DFT results

gadolinium scandium oxide (10-10) in #194, ScO2-terminated, with Gd2O2 beneath | DFT-r2SCAN | local magnetic moment of the topmost Gd atoms 6.84 μB
manganese(II) carbodiimide (01-12) in #166, N-terminated, with MnC beneath | DFT-r2SCAN | local magnetic moment of the topmost Mn atoms 4.10 μB
Co5Si (130) in #59, Co5Si-terminated, with Co5Si beneath | DFT-r2SCAN | local magnetic moment of the topmost Co atoms 1.87 μB
SrCoRuO6 in P312, (11-22) surface, ending in half a plane of O over O, half a plane of O and SrCoRu | r2SCAN+U | local magnetic moment of the topmost Ru atoms 0.34 μB
åkermanite-type Sr2CoSi2O7 (110), terminated by a half layer of Co, with 2 O beneath | r2SCAN+U | local magnetic moment of the topmost Co atoms 2.55 μB
Eu(ClO4)3 in P63/m, (11-20) surface, ending in O over 2 O, half a plane of Cl2O2, 2 O, Cl, 2 O and Cl | DFT-r2SCAN | local magnetic moment of the topmost Eu atoms 6.11 μB
Ba7Ca2Mn3Cr2O20 (001) in #12, O-terminated, with a half layer of Ba and Cr beneath | r2SCAN+U | local magnetic moment of the topmost Cr atoms 0.75 μB | local magnetic moment of the topmost Mn atoms 2.51 μB
Cs2CrH4F10 (001) in #14, terminated by a half layer of F, with H, a half layer of F and Cs beneath | r2SCAN+U | local magnetic moment of the topmost Cr atoms 1.61 μB
BaSr2O (111) in #227, terminated by a half layer of Sr, with Ba beneath | r2SCAN+rVV10 | local magnetic moment of the topmost Ba atoms 0.29 μB
Gd2AlGe2 (100) in #15, Gd-terminated, with Ge beneath | DFT-r2SCAN | local magnetic moment of the topmost Gd atoms 7.11 μB
CoTi2S4 in C2/m, (100) surface, ending in half a plane of Co over 2 S | DFT-r2SCAN | local magnetic moment of the topmost Co atoms 1.72 μB
magnesium ferrite (110) in #74, terminated by a half layer of Fe, with MgFeO4 beneath | r2SCAN+U | local magnetic moment of the topmost Fe atoms 3.21 μB
GdRhIn2 (100) in #63, GdRhIn2-terminated, with GdRhIn2 beneath | DFT-r2SCAN | local magnetic moment of the topmost Gd atoms 7.08 μB
CaFeF5 in P21/c, (10-4) surface, ending in 2 F over CaFeF | r2SCAN+U | local magnetic moment of the topmost Fe atoms 3.97 μB
Nb3VO8 in Cm, (010) surface, ending in Nb3VO8 over Nb3VO8 | DFT-r2SCAN | local magnetic moment of the topmost V atoms 1.93 μB
calcite-type vanadium(III) borate (01-18), O-terminated, with VBO beneath | r2SCAN+U | local magnetic moment of the topmost V atoms 1.49 μB
BaFe2Al9 (0001) in #191, terminated by a half layer of Al, with BaFe2Al3 beneath | DFT-r2SCAN | local magnetic moment of the topmost Fe atoms 1.18 μB
CdI2-type titanium(II) chloride (11-21) in #164, Cl-terminated, with Ti beneath | r2SCAN+U+rVV10 | local magnetic moment of the topmost Ti atoms 1.50 μB
UReC2 (111) in #62, terminated by C (out of UC), with U, Re, C, Re, U (out of UC) and 4 C beneath | DFT-r2SCAN | local magnetic moment of the topmost U atoms 1.25 μB
ScCrN2 (11-26) in #166, N-terminated, with ScCr beneath | DFT-r2SCAN | local magnetic moment of the topmost Cr atoms 1.82 μB
Er2Fe2Si2C in C2/m, (001) surface, ending in Si over Fe | DFT-r2SCAN (remark: 4f moments left out) | local magnetic moment of the topmost Fe atoms 1.58 μB
lithium chromium diphosphate (100) in #4, O-terminated, with O beneath | r2SCAN+U | local magnetic moment of the topmost Cr atoms 2.32 μB
Heusler Co2NbAl in Fm-3m, (110) surface, ending in Co2NbAl over Co2NbAl | DFT-r2SCAN | local magnetic moment of the topmost Co atoms 0.96 μB
Sr2Cu2CoO2Se2 (001) in #139, terminated by a half layer of Cu, with Se beneath | DFT-r2SCAN | local magnetic moment of the topmost Co atoms 2.38 μB
CuNi2(PO4)2 in P21/c, (010) surface, ending in O (out of PO2) over PO (out of PO2), Ni, O, O, Cu, O, O, Ni and PO2 | r2SCAN+U | local magnetic moment of the topmost Ni atoms 1.65 μB | local magnetic moment of the topmost Cu atoms 0.65 μB
BaNd2CoO5 (011) in #71, terminated by a half layer of Ba, with O beneath | r2SCAN+U (remark: 4f moments left out) | local magnetic moment of the topmost Co atoms 2.46 μB
La2MgIrO6 (010) in #14, terminated by 2 O, with La beneath | DFT-r2SCAN | local magnetic moment of the topmost Ir atoms 0.43 μB
C14 NbCo2 in P63/mmc, (10-10) surface, ending in Nb2Co over 2 Co | DFT-r2SCAN | local magnetic moment of the topmost Co atoms 1.93 μB | local magnetic moment of the topmost Nb atoms 0.04 μB
USbTe (101) in #129, Te-terminated, with Sb beneath | r2SCAN+rVV10 | local magnetic moment of the topmost U atoms 2.71 μB
Sc6CoAl2 (10-10) in #189, Sc-terminated, with Al beneath | DFT-r2SCAN | local magnetic moment of the topmost Co atoms 0.93 μB
KNiCl3 in P63cm, (11-20) surface, ending in KCl over 2 Cl | r2SCAN+U | local magnetic moment of the topmost Ni atoms 1.67 μB
C2H4CuN8O2 (010) in #2, NH-terminated, with N beneath | r2SCAN+rVV10 | local magnetic moment of the topmost Cu atoms 0.70 μB